DFT results

| Formula | Symmetry | System | Method | Result |
|---|---|---|---|---|
| Mn2Ni3Ga | P-3m1 | (20-21) surface | DFT-r2SCAN | surface energy 1.58 J/m² |
| In2Si | Cmcm | - | DFT-r2SCAN | atomic volume 27.2 Å³ per atom |